## P-3m1 HfS₂ doped with 3.1×10^20 cm^-3 Nb on Hf sites (2.08% substitution), bulk layered crystal, periodic array of neutral dopants, at the undoped r2SCAN+rVV10 lattice, site symmetry 2/m, no spin-orbit coupling
r2SCAN on r2SCAN+rVV10 geometries results
remark: not checked against measurements; another form is close in energy, and other methods may prefer it
calculated centroid of the second-lowest majority-spin Nb-d-derived gap state relative to E_VBM: 1.25 eV
calculated bottom of the second-lowest majority-spin Nb d level in the gap (above the valence band edge): 1.11 eV
calculated top of the second-lowest majority-spin Nb d level in the gap (above the valence band edge): 1.32 eV
filling of the second-lowest majority-spin Nb d level in the gap: 0.0 %
share on Nb of the second-lowest majority-spin Nb d level in the gap: 54 %